Computed values

* hydroxylated α-cristobalite SiO$_{2}$(101) (single silanols, 4.9 OH/nm²), C atom (in C2H6AlO3; bonded to 2 H, O and Al) of the adsorbed product of the step O-AlMe2* + O3 → O-AlMe(CH2-OOOH)* (earlier: AlMe3 monomer binds at O-H and loses Me as CH4), coverage 0.61 per nm²: r²SCAN ΔSCF on r²SCAN+rVV10 geometries (remark: its lab check passed, but had no case like this; the product may have lower forms) E$_{B}$(C 1s) (adsorbate-free surface E$_{vac}$ = 0, calibrated to one experimental line) 290.69 eV